Calculated properties

HSE06 run on an O vacancy in amorphous Ga-Zn oxide (Ga:Zn = 2:1), Fermi level at the conduction band minimum, against ½O2 (remark: a learned potential made the glass; not checked against measurements) finished: sample-to-sample standard deviation of E_form at the most favourable site, charge state +2 = 0.31 eV, sample-to-sample standard deviation of E_form at the most favourable site, charge state 0 = 0.15 eV